Calculations on CoTiAs2O6 in R3 with r²SCAN+U yield a net spin moment of 0.0 Bohr magnetons per atom.
With r2SCAN, we obtain for NaCoN in P4/nmm a net spin moment of 0.0 Bohr magnetons per atom.
With r²SCAN+rVV10, we obtain for PdTeI in P42/mmc a net spin moment of 0.0 Bohr magnetons per atom.
Calculations on Cs2Pb4O7 in P-3 with r2SCAN yield a net spin moment of 0.0 Bohr magnetons per atom.
With r2SCAN, we obtain for Th2NiC3 in Immm a net spin moment of 0.0 Bohr magnetons per atom.
Calculations on Be11C4N2 in I4/mmm with r2SCAN yield a net spin moment of 0.0 Bohr magnetons per atom.
Calculations on CuSiB6 in Aea2 with HSEsol yield a net spin moment of 0.0 Bohr magnetons per atom.
Calculations on NaGaS2 in C2/c with vdW-DF3-opt2 yield a net spin moment of 0.0 Bohr magnetons per atom.
Calculations on NaCl-type CaTe with HSE06 yield a net spin moment of 0.0 Bohr magnetons per atom.
Calculations on SiH3F in Cmc2_1 with r2SCAN yield a net spin moment of 0.0 Bohr magnetons per atom.
With r²SCAN+U, we obtain for Lu5Cr3O12 in P2_1/c a net spin moment of 0.0 Bohr magnetons per atom.
Calculations on ScGa3P4 in P-43m with HSE06 yield a net spin moment of 0.0 Bohr magnetons per atom.
Calculations on Tm5AuN3 in P4/mmm with r2SCAN (remark: 4f moments left out) yield a net spin moment of 0.0 Bohr magnetons per atom.
With r²SCAN+U, we obtain for KFeF3 in Cmmm a net spin moment of 0.0 Bohr magnetons per atom.
Calculations on MnGeO3 in C2/c with r2SCAN yield a net spin moment of 0.0 Bohr magnetons per atom.
Calculations on KSbSe2S in P2_1 with r²SCAN+rVV10 yield a net spin moment of 0.0 Bohr magnetons per atom.